DFT results

* Ba4SbAsO (I4mm): HSE06 theoretical band gap 1.20 eV
* SrPtIn (Pnma): r2SCAN formation energy -0.89 eV/atom
* BiNb2O6F (Imma): r2SCAN+rVV10 volume 14.2 Å³/atom
* Y5CuTe4 (I4/m, No. 87): r2SCAN+rVV10 formation energy -1.30 eV/atom
* Ge32PSe31 (Pm-3m, No. 221): r2SCAN formation energy -0.12 eV/atom
* Bi8OsSb3S16Br4 (C2/m, No. 12): r2SCAN+rVV10 largest atomic moment 0.27 μB, magnetisation 0.00 T, lead of parallel spins over the best other order -11 meV per magnetic atom
* α-Ta2C (P-3m1, No. 164), (01-11) slab: r2SCAN surface energy 2.68 J/m2
* TiNiZn2 (F-43m), (100) surface, no spin: r2SCAN surface energy 2.01 J/m2
* Cu6ZnGe (P4/mmm, No. 123): r2SCAN+rVV10 shear modulus 48 GPa, Young's modulus 131 GPa
* TlTaS3 (Pnma, No. 62): r2SCAN+rVV10 formation energy -0.96 eV/atom
* Ba3Y4O9 (R32, No. 155), (01-12) slab: r2SCAN+rVV10 (remark: perhaps lowered by a distortion) surface energy 1.06 J/m2
* Tl2PbSb (Pbcm, No. 57), (110) slab: r2SCAN+rVV10 work function 3.66 eV
* RbTiWO5F (Ima2, No. 46): HSE06 theoretical least direct gap 4.60 eV, theoretical band gap with spin-orbit coupling 4.34 eV
* Sr8Cu4Mn6O15S4 (C2/m): r2SCAN+rVV10 (remark: the magnetic order is undecided) largest atomic moment 3.32 μB, magnetisation 0.17 T, size of the spin polarisation at Fermi level 52 %, lead of parallel spins over the best other order -10 meV per magnetic atom
* Ca3FeAlZr2SiO12 (I-42d, No. 122), element: Fe: PBEsol+U+V (U and V by linear response) largest moment of an atom by PBEsol+U+V 3.69 μB
* Ti4BN2 (P-1, No. 2): r2SCAN formation energy -1.40 eV/atom